* Sc2PBi (space group P63/mmc), (11-20) surface, 7.6 Å film: HSEsol+SOC (remark: doubtful: this k-mesh is coarse for a metal) E<sub>vac</sub> − E<sub>F</sub> 4.06 eV
* RhAuGa<sub>3</sub> (space group C2/m), (110) face, 8.7 Å slab: r2SCAN E<sub>vac</sub> − E<sub>F</sub> 4.61 eV
* V4Al5 (space group I4/mmm), (001) surface, 3.5 Å film: v2-sregTM E<sub>vac</sub> − E<sub>F</sub> 4.34 eV
* TaSn<sub>3</sub>S<sub>2</sub>Se<sub>6</sub> (space group P2/m), isolated sheet, number of layers: 2: TM (remark: doubtful) E<sub>vac</sub> − E<sub>F</sub> 5.34 eV
* CaCuAl, (100)-oriented slab, ca. 14 Å thick, in the ordered crystal's own setting, outermost Cu sites occupied by Pt: HSE06 E<sub>vac</sub> − E<sub>F</sub> 4.04 eV
* In<sub>5</sub>Sn<sub>6</sub> (space group C2/m), (110) face, 10.8 Å slab: LDA E<sub>vac</sub> − E<sub>F</sub> 4.30 eV
* In<sub>2</sub>AuCoSb<sub>2</sub>, (11-20)-oriented slab, ca. 9 Å thick, in the ordered crystal's own setting, outermost In sites occupied by Ag: PBEsol E<sub>vac</sub> − E<sub>F</sub> 4.65 eV
* MgNiO<sub>3</sub> (space group Pnma), (100) face, 10.2 Å slab: AM05 E<sub>vac</sub> − E<sub>F</sub> 5.98 eV
* La<sub>4</sub>YIn<sub>5</sub> (space group P4/mmm), (110) face, 5.4 Å slab: r2SCAN E<sub>vac</sub> − E<sub>F</sub> 2.92 eV
* beta-niobium hemicarbide, (10-10) face, 6.2 Å slab: r2SCAN E<sub>vac</sub> − E<sub>F</sub> 3.52 eV
* ZrIrP (space group Pnma), (100) face, 13.0 Å slab: optB88-vdW E<sub>vac</sub> − E<sub>F</sub> 4.31 eV
* Ni4Zn, (110) film, about 12 Å thick ({210} on the underlying cubic axes), with Cu for the outermost Ni: HSE06 (remark: doubtful) E<sub>vac</sub> − E<sub>F</sub> 4.03 eV
* Pt<sub>7</sub>Ni<sub>4</sub> (space group P-1), (100) face, 9.1 Å slab: r2SCAN (remark: doubtful) E<sub>vac</sub> − E<sub>F</sub> 5.15 eV
* BaRhCu<sub>2</sub>, (11-20)-oriented slab, ca. 8 Å thick, in the ordered crystal's own setting, outermost Cu sites occupied by Ag: HSE06 E<sub>vac</sub> − E<sub>F</sub> 3.38 eV
* AuAsTe<sub>4</sub> (space group C2/m), (010) face, 8.4 Å slab: BLYP E<sub>vac</sub> − E<sub>F</sub> 3.96 eV
* AuCuSi (space group F-43m), (110) surface, 8.1 Å film: LDA (remark: doubtful) E<sub>vac</sub> − E<sub>F</sub> 4.92 eV